r2SCAN+SOC run on Au4 Ca3 Ge2(110) surface [C2/m], 8.2 Å thick film finished: workfunction = 3.46 eV
PBEsol+D3(BJ) run on Te(0001) surface [P3_121], 7.9 Å thick film finished: workfunction = 4.73 eV; vs experimental value: Te (A8, P3121): work function 4.76 eV (photoelectric)
r2SCAN meta-GGA run on CaAuInGa [C2/m], (100) surface, 15.6 Å film finished: workfunction = 3.19 eV
r2SCAN meta-GGA run on Ag2 Cu1 Mg1, thin film exposing the (110) face, approx. thickness 11 Å, Au instead of the outermost Ag finished: workfunction = 4.30 eV
HSE06 hybrid DFT run on CaZr4Zn5 [P4/mmm], (101) surface, 13.2 Å film finished: workfunction = 3.63 eV
HSE06 hybrid DFT run on Ge2 Rh4 Y1(001) surface [P4_2/mnm], 7.7 Å thick film finished: workfunction = 4.37 eV
HSE12s run on Y2Ta2C3 [C2/m], (001) surface, 16.3 Å film finished: workfunction = 3.90 eV
r2SCAN+rVV10 run on Ba1 Ca2 O1 Sb2 Sr1(100) surface [I4mm], 7.2 Å thick film finished: workfunction = 3.25 eV
DFT (PBEsol) run on Ag1 In1 Sn1(110) surface [F-43m], 11.7 Å thick film finished: workfunction = 4.29 eV
rMS-RPBEl run on Ni1 Pd2 Sn4(10-11) surface [R-3m], 14.4 Å thick film finished: workfunction = 4.23 eV
DFT (PBEsol) run on In1 Pd1 Pt1 Y1(110) surface [F-43m], 4.7 Å thick film finished: workfunction = 3.38 eV
DFT (PBEsol) run on Ag4 Au5 Zn4(110) surface [I4/m], 14.2 Å thick film finished: workfunction = 4.13 eV
DFT-LDA run on Mg2 Sc1 Y3(101) surface [P4/mmm], 10.4 Å thick film finished: workfunction = 3.39 eV
HISS run on Cu1 Y3 Zn2(101) surface [P4/mmm], 9.9 Å thick film finished: workfunction = 3.36 eV
r2SCAN meta-GGA run on Fe2NiAs [I-4], (110) surface, 12.9 Å film finished: workfunction = 4.47 eV
DFT (PBEsol) run on In2 Pd1 Zr1(001) surface [Cmcm], 6.9 Å thick film finished: workfunction = 4.11 eV